Computed values

r²SCAN predicts that the (0001) surface of BGe₂Ru₃Sc₃ (P6̄2m, no. 189) (top layer Ru₃Ge₂, then Sc₃B and, on the other side, top layer Sc₃B, then Ru₃Ge₂) has a mean surface energy of 2.09 J/m² and a mean tensile surface stress averaged over directions of 2.7 N/m.

r²SCAN predicts that the (100) surface of InGaN2 (Pmc21) (ending in GaN over InN and, on the other side, ending in InN over GaN) has a mean surface energy of 1.61 J/m² and a mean tensile surface stress averaged over directions of -0.4 N/m.

r²SCAN predicts that the (112̄0) surface of Ga₃O₁₄SbSi₂Sr₃ (P321, no. 150) (top layer 2 Sr, then 2 O and, on the other side, top layer Ga, then 2 O) has a mean surface energy of 1.57 J/m² and a mean tensile surface stress averaged over directions of -0.1 N/m.

r²SCAN predicts that the (0001) surface of GaO₂Pt (R3̄m, no. 166) (top layer O, then Ga and, on the other side, top layer Pt, then O) has a mean surface energy of 2.59 J/m² and a mean tensile surface stress averaged over directions of 1.7 N/m.